We ran r²SCAN on ordered Sc₀.₇₅Ga₀.₂₅N in Pmn2₁, #31 and found that its ρ is 4.72 g/cm³, its energy relative to competing phases is 48 meV per atom and its cohesion energy is 6.01 eV atom⁻¹.
When Cu₃Ni₂Re₂O₁₂ in Pn-3, #201 is calculated with r2SCAN+U, the bulk elastic modulus is 181 GPa.
In experiments on PtS (P42/mmc), the optical gap is 0.8 eV (300 K, direct). We ran HSE06 on PtS in P4₂/m, #84 and found that its computed energy gap is 1.28 eV.
We ran r²SCAN on SrMo₂O₆ in C2/m, #12 and found that its computed energy gap is 1.79 eV.